Formula, Space group, Functional, Remark, Result
LaYO2(O2), Cm, r2SCAN meta-GGA, signs depend on the cell's orientation, ionic Pockels tensor component r13^ion 0.59 pm/V; ionic Pockels tensor component r53^ion -0.50 pm/V; ionic Pockels tensor component r21^ion -0.97 pm/V; ionic Pockels tensor component r62^ion -0.82 pm/V; ionic Pockels tensor component r31^ion -0.31 pm/V; ionic Pockels tensor component r42^ion -0.53 pm/V
In7RhGeO8, F-43m, r2SCAN meta-GGA, signs depend on the cell's orientation, ionic Pockels tensor component r41^ion -1.37 pm/V
B3 BeS, -, r2SCAN meta-GGA, signs depend on the cell's orientation, ionic Pockels tensor component r41^ion 0.70 pm/V
AgAlSiO4, I-4, r2SCAN meta-GGA, signs depend on the cell's orientation, ionic Pockels tensor component r13^ion 1.82 pm/V; ionic Pockels tensor component r51^ion 1.09 pm/V; ionic Pockels tensor component r63^ion -0.54 pm/V; ionic Pockels tensor component r41^ion -0.49 pm/V